Simulation summary

LDA run on TiTaC2 [P4/mmm] finished: N(E) within ~0.2 eV of E_F = 0.289 states/eV per atom, avg. Fermi velocity v_F = 7.048 10⁵ m/s
r2SCAN run on IrSe2 [No. 136] finished: N(E) within ~0.2 eV of E_F = 1.131 states/eV per atom